Within GGA-PBEsol, a neutral I vacancy (site 1 of 3) in Na4AgI5 [R-3m] (30-atom cell, from the pure elements) is found to have a formation enthalpy of 3.61 eV. Within rev-vdW-DF2, a substitutional magnesium impurity at the tellurium site (Mg_Te) (6-fold site) in rhombohedral Te₄O₉ [R3̄, no. 148] (substituted fraction x = 1/8) (remark: doubtful) is found to have an energy of substitution of 2.08 eV. orthorhombic MoNi₂Si₃ [Pmc2₁, no. 26] was studied in r2SCAN meta-GGA, where its density of states within about 0.4 eV of the Fermi energy equals 0.240 states/eV per atom. Within GGA-PBEsol, the (100) facet of tetragonal Au₄Cu₃ [I4/mmm, no. 139] (t_film = 4.4 Å) is found to have a calculated band gap of 0.00 eV. trigonal AlSiO₃ [P3̄1m, no. 162] was studied in GGA-PBEsol, where its ε(0) equals 7.1. Within SOGGA11, monoclinic Sc₆As₂PSb₃ [C2/m, no. 12] is found to have a ΔHf of -1.40 eV per atom. Within GGA-PBEsol, the (101) facet of tetragonal rutile VO₂ (t_film = 9.5 Å) is found to have a density of states within about 0.2 eV of the Fermi energy of 0.373 states/eV per atom, an electron spin polarization in an energy window around EF of 88.58 % and a maximum local spin moment of 1.119 μ_B. The (100) facet of tetragonal CuFeSb [P4/nmm, no. 129] (t_film = 9.6 Å) was studied in r2SCAN meta-GGA, where its avg. NN distance rNN equals 2.588 Å, its film thickness (nucleus to nucleus) equals 8.060 Å and its shortest interatomic distance equals 2.495 Å. Within HISS, a substitutional copper impurity at the palladium site (Cu_Pd) (12-fold site) in tetragonal Pd₅HgAs [P4/mmm, no. 123] (substituted fraction x = 1/20) is found to have a density of states within about 0.4 eV of the Fermi energy of 0.217 states/eV per atom. The (001) surface of EuGa [C2/m] (5.2 Å film) was studied in GGA-PBEsol, where its surface energy equals 0.76 J/m^2. Pd substituting for Fe (4-fold site) in Fe5B2Si [Fmmm] (1 in 20) was studied in GGA-PBEsol, where its density of states within about 0.4 eV of the Fermi energy equals 0.886 states/eV per atom, its electron spin polarization in an energy window around EF equals -39.51 %, its total spin moment per cell equals 30.15 μ_B and its maximum local spin moment equals 1.931 μ_B. Within HISS, tetragonal SrNiGe₃ [I4mm, no. 107] is found to have a density of states within about 0.4 eV of the Fermi energy of 0.264 states/eV per atom. orthorhombic Cu₉Al₂In [Immm, no. 71] was studied in PET-OMat-S (machine-learned potential), where its vt (polycrystal) equals 2.071 km s⁻¹ and its Debye temperature from elastic constants equals 295.6 K. Within rVV10, a neutral Ga vacancy (site 1 of 2) in In3GaTe2Se2 [P3m1] (48-atom cell) (remark: doubtful: the moment doesn't fit the electron count, so bands are partly filled on this k-mesh) is found to have a total spin moment per cell of 0.519 μ_B and a maximum local spin moment of 0.044 μ_B. Within HSE06 hybrid DFT, a neutral gallium monovacancy (V_Ga) in monoclinic Pt₄Ni₃Ga [C2/m, no. 12] (32-atom cell, μi = μi(pure element)) (remark: doubtful: it includes the strain energy of another functional's geometry) is found to have a formation enthalpy of 2.33 eV. Mn2Fe2CoPd2Ni [Fmmm] was studied in PBEsol+DMFT, where its calculated band gap equals 0.00 eV.